Computed values

We ran r2SCAN+rVV10 on the etch step (*Ge)(*GeH)2Ge• + ClF3(g) → (*Ge)(*GeH)2GeF + ClF2(g) (the dangling bond taking F from ClF3) on H-terminated Ge(110) (one H per surface Ge atom) (simulation box with 1.36 nm² in-plane area) (remark: this method missed its lab check on barriers; no saddle was found; semilocal DFT tends to lower or remove radicals' barriers) and found that its kinetic barrier from the starting point of the reaction pathway is 0.00 eV.
We ran r2SCAN+rVV10 on the etch step (*O)2SiF(OH) + HF(g) + NH3(g) → (*O)2SiF2 + H2O(g) + NH3(g) (HF replacing OH, with NH3 as the proton's relay) on α-quartz SiO2(0001) with 9.7 geminal silanols per nm² (1.44 nm² cell) (remark: this method missed its lab check on barriers; a higher saddle may lie on the way; a proton is already shared or passed in the adsorbed state; the saddle covers only a later part of the step; the saddle may be that of another motion) and found that its activation energy from the adsorbed state is 0.75 eV.